compound; space group; system; theory; result
CsTlGeF6; P312; -; r²SCAN; "average net Bader charge per Cs atom 0.95 e; average net Bader charge per Tl atom 0.90 e; average net Bader charge per Ge atom 2.79 e; average net Bader charge per F atom -0.77 e"
InZrHfC; #164; -; r²SCAN; "plasma frequency 3.90 eV; rms electron group velocity at E_F 6.47 ×10⁵ m/s; ρλ 21.6 ×10⁻¹⁶ Ω m²; lowest plasma frequency ω_p 1.67 eV; Drude plasma energy (maximum over directions) 4.63 eV; electrical resistivity times electron mean free path (ρ·λ) for transport along the best axis 15.8 ×10⁻¹⁶ Ω m²"
Au₄YLa; #12; -; r²SCAN; "number of electrons in occupied 5d states per Au atom 9.6; occupied Au 5d band center relative to the Fermi level -4.81 eV"
La₂TeS₂; #71; -; r2SCAN+rVV10 shifted to the HSE06 gap; "real part of the refractive index for E ∥ a at 589 nm 2.70; refractive index along the b axis at 589 nm 2.39; RI at 589 nm (along c) 2.56"
Al₂Ir₂CoMnHf₂; #115; -; r²SCAN; E_form -0.8 eV per atom
MoNb₂Se₆; #12; -; r2SCAN+rVV10; "Im ε_inter at ħω = 0.5 eV 27; Im ε_inter at ħω = 0.75 eV 13; Im ε_inter at ħω = 1 eV 8.1; Im ε_inter at ħω = 1.25 eV 6.1; Im ε_inter at ħω = 1.5 eV 6.3; Im ε_inter at ħω = 2 eV 12"
Ga₄Au₃NiY₂; #115; -; r²SCAN; "avg. Bader vol. (Y) 16.2 Å^3; avg. Bader vol. (Ni) 15.9 Å^3; avg. Bader vol. (Au) 25.5 Å^3; avg. Bader vol. (Ga) 15.6 Å^3"
RuCoBiO₆; #149; -; r2SCAN+U; "Bi-6s N(E_F) per eV per Bi atom 0.058; Bi-6p N(E_F) per eV per Bi atom 0.030; Co-3d N(E_F) per eV per Co atom 0.15; Ru-4d N(E_F) per eV per Ru atom 0.58; O-2p N(E_F) per eV per O atom 0.19"
CsNa2SbO4; I-42m; 121Sb Mössbauer spectrum; r²SCAN; "Sb Mössbauer shift δ (w.r.t. InSb) 6.13 mm/s; quadrupole coupling eQV_zz at the Sb site 0.86 mm/s; Sb-site V_zz -1.96 ×10²¹ V/m²; EFG asymmetry parameter η at the Sb site 0.00"
Pt₂TlS₃; #164; -; HSE06; calculated electronic band gap 1.6 eV
Au₆PdV; #123; -; r²SCAN; "V-3d N(E_F) per eV per V atom 1.99; Pd-4d N(E_F) per eV per Pd atom 0.13; Au-5d N(E_F) per eV per Au atom 0.20"
AlPd₃Sc₂; #164; -; r²SCAN; "wavelength of the dip in reflectivity 410 nm; R_min at the reflectivity dip 27 %"